Simulation summary

formula & symmetry & system & functional & theoretical band gap [eV] \\
\hline
tetragonal NbRhAg₂ & P4/mmm & - & GGA-PBEsol & 0.00 \\
rhombohedral BaSnF₆ & R3̄m & +1% uniaxial deformation along [112̄0] & DD-RSH-CAM+SOC & 11.88 \\
monoclinic Ag₃ZrF₇ & Cm & - & r²SCAN & 2.11 \\
hexagonal TiSTe & P6̄m2 & - & rVV10 & 0.00 \\